DFT results

When Si2SnGe [No. 9] (+1% uniaxial strain along [001]) is calculated with SevenNet-0 (machine-learned potential) (remark: without LO-TO splitting), the maximum zone-center phonon frequency (no LO-TO splitting) is 425 cm-1.
We ran MACE-MPA-0 (machine-learned potential) on SrNiRuGe2 [No. 119] (+3% biaxial strain in the (001) plane, other dimensions held) (remark: without LO-TO splitting) and found that its maximum zone-center phonon frequency (no LO-TO splitting) is 226 cm-1.
We ran r2SCAN on Cd4Co [No. 87] (remark: without LO-TO splitting) and found that its maximum zone-center phonon frequency (no LO-TO splitting) is 202 cm-1.
We ran PET-OMat-S (machine-learned potential) on Ni2AuCu [No. 123] (remark: without LO-TO splitting) and found that its maximum zone-center phonon frequency (no LO-TO splitting) is 240 cm-1.
We ran HISS on Zr2Sn [No. 139] (remark: without LO-TO splitting) and found that its maximum zone-center phonon frequency (no LO-TO splitting) is 225 cm-1.
When Ba2Tl2O5 [No. 46] is calculated with PBEsol (remark: without LO-TO splitting), the maximum zone-center phonon frequency (no LO-TO splitting) is 551 cm-1.
When PbCdSn2Sb4 [No. 82] (+1.6% biaxial strain in the (001) plane) is calculated with PBEsol (remark: without LO-TO splitting), the maximum zone-center phonon frequency (no LO-TO splitting) is 167 cm-1.
We ran PBEsol on Ba2SrZr3O9 [P3m1] (remark: without LO-TO splitting) and found that its maximum zone-center phonon frequency (no LO-TO splitting) is 800 cm-1.